Computed values

When a neutral Te vacancy (site 2 of 2) in Co2Te2ClBr [Pmm2] (24-atom cell, from the pure elements) is calculated with r2SCAN+rVV10, the formation energy is 1.25 eV.
We ran PBEsol+U on a neutral vacancy on the actinium sublattice in Ac$_2$MnO$_2$Se$_2$ [P-1] (28-atom supercell) and found that its cell spin magnetic moment is 1 μB and its highest spin magnetic moment among all atomic sites is 4.535 μB.
When a (110)-oriented RhNi$_2$Al$_3$ surface [P4/mmm] (12.3 Å thick) is calculated with r2SCAN+rVV10, the workfunction is 4.94 eV.
When Ga substituting for Si in La3CuAl3Si2 [P31m] (1 in 6) is calculated with HSE06, the energy of substitution is 0.20 eV.
We ran PBEsol on the (010) surface of Na2Li2NpO5 [Cm] (9.0 Å film) and found that its mean nearest-neighbour distance is 2.061 Å, its distance between the top and bottom atomic planes of the slab is 6.990 Å and its minimum interatomic distance is 1.932 Å.
When neutral hydrogen at an interstitial site in TiCo$_2$Al$_2$ [I4/mmm] (25-atom supercell) is calculated with PBEsol (remark: doubtful), the cell spin magnetic moment is 12.94 μB.
We ran MACE-MPA-0 (machine-learned potential) on La$_8$Ir$_3$ [R-3] and found that its E$_f$ is -0.47 eV/atom.
We ran PBEsol on Ag$_2$ZrCl$_6$ [R-3] and found that its softest optical mode frequency at q = 0 (negative if unstable) is 35.27 cm-1, its average ε$_∞$ is 4.428, its directionally averaged long-wavelength refractive index is 2.104 and its optical anisotropy Δn (n$_e$ − n$_o$) is 0.083.
We ran BLYP on a (110)-oriented ScAg$_8$ surface [I4/mmm] (6.1 Å thick) and found that its N(E) within ~0.2 eV of E$_F$ is 0.481 states/eV per atom.
We ran HSE06 on Cu$_8$Sn$_3$ [C2/m] and found that its N(E) within ~0.4 eV of E$_F$ is 0.244 states/eV per atom.
We ran SevenNet-0 (machine-learned potential) on N substituting for O (6-fold site) in tetragonal SrTiO3 [I4/mcm] (1 in 24) and found that its energy of substitution is 4.58 eV.
We ran r2SCAN on a (110) film of TiRu2Ni3Al4 (about 8 Å thick) and found that its N(E) within ~0.2 eV of E$_F$ is 0.544 states/eV per atom.